First-principles data

IrPdGe4 (space group P4/mmm) was studied in HSE06, where its cell volume per atom equals 17.4 Å³/atom.